a-InGaZnO₄ (cooling rate 3 K/ps), O atom (bonded to 2 In, 1 Ga and 1 Zn; 2.60 Å from the defect) at interstitial H (charge +1; as a hydroxyl; nearest metals Zn at 2.3 Å, In at 2.7 Å, In at 2.7 Å, In at 2.8 Å and Zn at 3.0 Å)
functional: r2SCAN
remark: such values missed their lab check; a learned potential made the glass
¹⁷O NMR quadrupolar coupling parameter C_Q: -2.83 MHz
ηQ: 0.63

amorphous SiO2 with 4.1 OH per nm², tetrakis(dimethylamido)hafnium adsorbed on a full inhibitor layer of CF3COOH (bound by CF3COOH + OH* → C2O2F3* + H2O; 3.4 per nm²), less one molecule per cell,, 1.45 nm² cell
functional: transition-state theory on r2SCAN+rVV10
remark: not checked against measurements; one patch of a glass that a learned potential made; the slab has a lower form; with estimated vibrations
log10(k_des/s⁻¹) for molecular desorption at 150 °C: 12.1

gas-phase dissociative ionization e⁻ + GeMe2Br → GeMe2⁺ + Br + 2 e⁻
functional: r2SCAN-D4//ωB97X-D3(BJ)
remark: not checked against measurements
thermochemical threshold Eth(0 K): 10.54 eV

vitreous Y₂O₃, one H2O molecule, site of lowest insertion energy in one supercell, nearest atom of the unperturbed glass 2.21 Å from its center, tightest contact H–O 1.43 Å
functional: r2SCAN on r2SCAN+rVV10 geometries
remark: not checked against measurements; a learned potential made the glass; for the intact gas, which may also react with the glass
insertion energy (from the gas phase, negative when bound): -0.89 eV

aqueous [Cu(H2NSO3)(H2O)5]⁺, octahedral, doublet, ligand bound by 1 amide N; ligand, in any protonation state: sulfamate
functional: B3LYP-D4/C-PCM with no outer waters
bond length from Cu to the ligand's amide N: 2.058 Å
shortest bond distance between copper and an aqua ligand: 2.033 angstrom
length of the longest copper–water bond: 2.327 angstrom

Pt3O4 (Pm-3n), r2SCAN structure
functional: PBEsol + Boltzmann transport with a constant mean free path
remark: the same calculation in r2SCAN missed its lab check
apparent carrier density 1/(e·abs(⟨RH⟩)) at 295 K: 7.00 ×10²² cm⁻³
μ_Hall/ℓ (T = 295 K, MFP ℓ in nm): 0.529 cm² V⁻¹ s⁻¹

Al(CH₃)₂F/Rh(111)
functional: r2SCAN+rVV10//rev-vdW-DF2
remark: the same calculation in rev-vdW-DF2 missed its lab check; some starts fell apart, so it may be short-lived; the slab's lower magnetic state isn't used
surface binding energy of the adsorbate, Eb (negative if bound): -2.42 eV
reaction energy to form it from solid aluminum and gaseous CH₄, HF and H₂: -2.42 eV

heavily doped Si (Fd-3m) with B substituting for 1.85% of the host atoms (9.2×10²⁰ cm⁻³), neutral dopants on a regular lattice, r2SCAN cell of the dopant-free crystal, SOC off
functional: TASK on r2SCAN geometries
remark: not checked against measurements
scattering potential of the dopant for valence band holes (product of cell volume and r.m.s. matrix element, wave vector change 0.67 Å⁻¹, 0.38 eV from the band edge): 13 eV Å³

reaction MoCp2* → Mo(Cp)* + (Cp)* on Mo(110)
functional: rev-vdW-DF2
remark: this method missed its lab check
transition-state energy relative to the adsorbed reactant: 0.43 eV

adsorbate-free Ir(111), Ga atom (bonded to 3 Cl, and to Ir of the surface) of intact adsorbed GaCl3, adsorbate coverage of 0.98 per nm²
functional: r2SCAN+rVV10
remark: at best metastable, as a reacted form is lower
min. Ga-Cl bond distance: 2.13 angstrom
max. Ga-Cl bond distance: 2.37 angstrom
gallium–iridium bond distance to the surface: 2.41 angstrom
height above the topmost non-hydrogen atom of the adsorbate-free surface: 2.4 angstrom

surface reaction AlClI₂_ads → AlI₂_ads + Cl_ads on CoAl(110), Al/Co termination
functional: harmonic transition-state theory on optB88-vdW//rev-vdW-DF2
remark: the same calculation in rev-vdW-DF2 missed its lab check on barriers; a bond is so stretched that an adsorbate may be little more than its pieces
log10 kb (s⁻¹ per site, unit coverages) at 300 °C: 6.4

Si₃N₄ (amorphous, 4.3 NH₂ + 4.3 NH per nm²), surface Si atom (bonded to 4 N, and to O of the adsorbate; 1.7 Å below the adsorbate-free surface's top heavy atom) beside intact adsorbed Hf(OMe)4, adsorbate coverage of 0.86 per nm²
functional: r2SCAN+rVV10
remark: one small patch, and a learned potential made the glass; the surface is metastable, as it has a lower form
min. Si-N bond distance: 1.76 angstrom
max. Si-N bond distance: 1.88 angstrom
surface–adsorbate Si–O bond length: 1.83 angstrom